Computed values

Calculations on gaseous Ta(NMe2)2 (name: bis(dimethylamido)tantalum) with PBE0-D3(BJ)//ωB97X-D3(BJ) (remark: not checked against measurements; a ground state's spin is unsure) yield an ionization energy (adiabatic) of 5.59 eV.
Calculations on gaseous AlH(NEtMe) (name: (ethylmethylamido)hydridoaluminium) with ωB97M-V//ωB97X-D3(BJ) yield an Al 3p character of the excess-electron orbital in the relaxed anion of 49 %, an Al 3s character of the excess-electron orbital in the relaxed anion of 33 %, a H 1s character of the excess-electron orbital in the relaxed anion of 11 % and a root-mean-square orbital radius r_rms of the excess electron (relaxed anion) of 2.0 Å.
Calculations on the reaction Si2H6(g) + Cl* → SiH3* + SiH3Cl(g) (exchange with a surface group; the two bonds swap partners) at a surface Si atom on chlorine-terminated Si(111) surface (simulation cell of area 1.15 nm²) with r2SCAN+rVV10 yield a length of the new Si-Si bond in the product of 2.37 Å.
Calculations on Si (Fd-3m) with Sb on 1.56% of the Si sites (7.7×10²⁰ cm⁻³) (periodic array of neutral dopants, at the undoped r2SCAN lattice, no spin-orbit coupling) with HSE06 on r2SCAN geometries (remark: this method missed its lab check) yield an EF relative to the VB edge of 1.343 eV, an optical effective mass of electrons m*_opt of 0.349 m₀ and a plasma energy Ep without background dielectric screening of 1.75 eV.